Computed values

Q: What does r²SCAN give for F at the coincidence interface of Rh(111) with N-terminated TiN(111) (most stable site, one solute atom per 1.00 nm², matched at 16:13 surface cells, rotated by 13.9°, TiN strained by -0.4% and -0.4%) (remark: an idealized interface, with no sites tried inside the TiN; a lower, rearranged form isn't counted)?
A: The nearest Rh neighbour distance from the F solute is 2.19 angstrom, the nearest N neighbour distance from the F solute is 2.60 angstrom, the Bader charge of the F solute is -0.68 e and the V<sub>Vor</sub>(F solute) is 13.1 Å³.